Cu2ZnHfSe4 in I-4, #82
functional: MACE-MPA-0 (machine-learned potential)
atomic volume: 23.7 Å³ per atom